At the r2SCAN level, an O vacancy holding one H (charge 0; as H on metal; the missing O was bonded to 1 In, 1 Ga and 1 Zn; nearest metals Ga at 1.9 Å, Zn at 2.0 Å, In at 2.1 Å, In at 3.2 Å and In at 3.2 Å) in amorphous In-Ga-Zn oxide (In:Ga:Zn = 2:3:1) (remark: not checked against measurements; a learned potential made the glass; it may ionize in a larger cell; this form is never the stable one in HSE06) shows an rms EPR linewidth ΔB_rms (whole pattern, In, Ga and H hyperfine structure) of 787.2 mT, a standard deviation σ of the entire In, Ga and H hyperfine pattern in ESR after removing the nucleus with the largest contribution of 27.8 mT and a normalized participation ratio of the spin density (~170-atom cell) of 0.027.